DFT-r2SCAN run on Ag2ZnTiS4 in I-4, (001) surface finished: surface energy = 0.5 J/m2
DFT-r2SCAN run on inverse spinel Ga2CoO4 in Imma, #74, (001) slab (remark: may be polar) finished: surface energy = 1.5 J/m2